compound & symmetry & system & theory & remark & result \\
\hline
TaNbGa6(010) surface & C2/m & 7.7-Å-thick slab & GGA-PBE & - & density of electronic states g(E) within roughly 0.2 eV on either side of the Fermi level 0.537 states/eV per atom \\
L12 Ni3Fe(111) surface & Pm-3m & 4.1-Å-thick slab & GGA-PBE & doubtful & density of electronic states g(E) within roughly 0.2 eV on either side of the Fermi level 1.196 states/eV per atom \\
TaNb2C3 & Immm & - & GGA-PBEsol & - & density of electronic states g(E) within roughly 0.2 eV on either side of the Fermi level 0.333 states/eV per atom \\
ZrTiN2 & P4/mmm & - & GGA-PBEsol & - & density of electronic states g(E) within roughly 0.2 eV on either side of the Fermi level 0.416 states/eV per atom; mean Fermi velocity ⟨vF⟩ 7.358 10⁵ m/s \\
orthorhombic TiNiSi(001) surface & Pnma & 13.9-Å-thick slab & GGA-PBEsol & - & density of electronic states g(E) within roughly 0.2 eV on either side of the Fermi level 0.698 states/eV per atom \\
MnP-type PdGe & Pnma & (001) surface, 6.2 Å film & GGA-PBEsol & - & density of electronic states g(E) within roughly 0.2 eV on either side of the Fermi level 0.543 states/eV per atom \\
AuIn4(110) surface & Ccce & 5.6-Å-thick slab & r²SCAN & doubtful & density of electronic states g(E) within roughly 0.2 eV on either side of the Fermi level 0.469 states/eV per atom \\
AlAs & - & (001) slab, roughly 8 Å in thickness, outermost Al sites occupied by In & DFT-LDA & - & density of electronic states g(E) within roughly 0.2 eV on either side of the Fermi level 0.427 states/eV per atom \\